Task: estimate the strained cells' levels (r2SCAN, without spin-orbit coupling) result for β-gallium(II) sulfide.
Answer: electron DP constant 2.9 eV

Q: What does r²SCAN give for Al3CoO6 in R3, No. 146?
A: The largest squared coupling factor of the longitudinal thickness mode is 0.3 %, the piezoelectric charge coefficient d33 along the direction of its maximum is 0.9 pC/N, the maximum longitudinal piezoelectric stress coefficient is 0.33 C/m², the largest transverse piezoelectric stress coefficient e31,f of a film clamped in plane is 0.28 C/m², the piezoelectric voltage coefficient g33 along the direction of its maximum is 10.2 mV m/N and the (e31,f²/ε)_max is 0.8 GPa.

Task: estimate the r2SCAN+rVV10 result for SbSc5Te4 in I4/m, No. 87.
Answer: ΔEf -1.28 eV/atom

Task: estimate the strained cells' levels (r2SCAN, without spin-orbit coupling) result for CaGa4O7 in C2/c, No. 15.
Answer: electron DP constant 3.2 eV

Task: estimate the r2SCAN+DMFT at 600 K with a fixed double counting result for Mn5Co6Si in Immm.
Answer: visible light transmittance of a 10 nm metal film (DMFT) 17 %, Eg from paramagnetic DMFT optics 0.0 eV, ratio of DMFT to DFT optical spectral weight up to 0.5 eV 40 %, optical absorption coefficient α at λ = 5000 nm (DMFT) 24.2 per μm, reflectivity at 5000 nm (DMFT) 81 % and α_sol (flat surface, DMFT) 34.7 %

Task: estimate the r2SCAN+rVV10 result for a (001)-oriented AlCuHg2Se4 surface in I-42m, No. 121.
Answer: valence band maximum below the vacuum level 5.13 eV

Q: What does r²SCAN give for a (001)-oriented C49 hafnium digermanide surface?
A: The E_surf is 1.15 J/m².

Q: What does phonons at Γ and the response to a field (r2SCAN) give for wurtz-stannite Cu2HgS4Si?
A: The ε_static as supplied to AMSET is 12.5 and the effective polar-optical-phonon (POP) energy is 19 meV.

Q: What does r²SCAN give for apatite-type Ba10O24P6S?
A: The total magnetic moment per atom is 0.00 μ_B/atom.

Task: estimate the r²SCAN result for Mg2Te3Zn in Cmc21, No. 36.
Answer: ΔEf -0.89 eV/atom

Q: What does r²SCAN give for N3Sc2Y in P-3m1, No. 164?
A: The total magnetic moment per atom is 0.00 μ_B/atom.

Task: estimate the HSE result for O5SiW in C2/c, No. 15.
Answer: calculated smallest direct band-gap energy Eg,dir 3.91 eV, calculated energy gap including spin-orbit interaction 3.85 eV, mass density 5.40 g/cm3 and E_compound − E_competing phases 76 meV per atom

Task: estimate the r²SCAN result for Tb3Ir3Ga8 in Immm.
Answer: ΔEf -0.75 eV/atom

Q: What does Boltzmann equation in the hybrid HSE06 give for MoO6Tm2 in C2/c, No. 15?
A: The off-diagonal share of the lattice thermal conductivity at 300 K in an HSE06 BTE calculation is 22.82 %, the maximum-to-minimum directional phonon thermal conductivity ratio at 300 K from HSE06 is 1.45, the smallest principal value of the lattice thermal conductivity tensor at 300 K (HSE06) is 2.08 W m-1 K-1, the mean relative phonon linewidth at 300 K (HSE06) is 2.6 % and the HSE06-BTE ⟨κl⟩ at 300 K is 2.47 W m-1 K-1.

Task: estimate the linear response in r2SCAN result for BiOSc2 in P4/nmm, No. 129.
Answer: electron-phonon coupling strength 0.38

Q: What does r²SCAN give for HMnNiO3 in Cmc21, No. 36?
A: The total magnetic moment per atom is 0.00 μ_B/atom.

Task: estimate the r²SCAN result for CuAlTe2 in I-42d.
Answer: mass density 5.24 g/cm3, E_compound − E_competing phases -35 meV per atom and cohesive energy per atom 3.43 eV/atom
As measured, it has a density of 5.5 g/cm³ (chalcopyrite).

Task: estimate the r2SCAN with the coupling to phonons result for AgBaIn4 in Cmcm, No. 63.
Answer: linear specific heat coefficient at the r2SCAN level 7.35 mJ/(mol K²)

Q: What does r²SCAN give for β-Al2Ca3N4?
A: The BTE-calculated LTC along the a axis at 300 K using r2SCAN is 5.35 W m-1 K-1, the r2SCAN lattice thermal conductivity κL in the b direction at 300 K from the phonon Boltzmann equation is 5.52 W m-1 K-1, the lattice thermal conductivity along [001] at 300 K obtained by solving the BTE with r2SCAN force constants is 6.32 W m-1 K-1, the r2SCAN BTE mean free path Λ50 at 50% thermal conductivity accumulation at 300 K is 40.1 nm, the isotope-pure κph at T = 300 K, averaged over directions (BTE, r2SCAN) is 5.78 W m-1 K-1 and the four-phonon contribution to the total scattering rate of heat-carrying phonons at 300 K (BTE, r2SCAN) is 9.0 %.

Q: What does G₀W₀@PBEsol give for MoV2W in Fm-3m, No. 225 (start: PBEsol)?
A: The PBEsol+G0W0 quasiparticle lifetime of electrons 2 eV above the Fermi level is 14.1 fs, the PBEsol+G₀W₀ inelastic mean free path (IMFP) of 2 eV electrons is 5.9 nm, the inelastic lifetime τ of 2 eV holes from PBEsol-based G0W0 is 4.3 fs, the hole λ_inel (2 eV, G₀W₀ on PBEsol) is 1.4 nm and the PBEsol+G₀W₀ inelastic mean free path (IMFP) of 5 eV electrons is 0.9 nm.

Task: estimate the r²SCAN result for Al4HfMg in F-43m, No. 216.
Answer: modulus of rigidity (G) 52 GPa and modulus of elasticity in tension 134 GPa

Task: estimate the r²SCAN result for MgSc2Zn3 in P-3m1, No. 164.
Answer: ρph(300 K) along the best-conducting direction (r2SCAN) 32.47 uOhm cm, ratio of the largest to the smallest principal resistivity calculated with r2SCAN 1.00, Ziman resistivity ρe-ph at T = 77 K (r²SCAN) 5.18 uOhm cm, phonon-limited (1/ρ)(dρ/dT) at T = 300 K from r2SCAN 0.363 % per K, r2SCAN Drude scattering time τ at 300 K 12.0 fs and intraband plasma energy at the r2SCAN level 3.54 eV

Task: estimate the r²SCAN result for a (10-10)-oriented C14 Ni3SiTa2 surface.
Answer: E_surf 2.89 J/m²

Task: estimate the a photodiode's simulation (drift-diffusion, with HSE06's gap and AMSET on r2SCAN's bands) result for Pr2S5Th in Pnma, No. 62.
Answer: PD bandwidth 11.91 GHz, bandwidth-efficiency product 3.12 GHz, saturation current density J_sat 4552.2 A/cm² and QE (λ = 470 nm) 26 %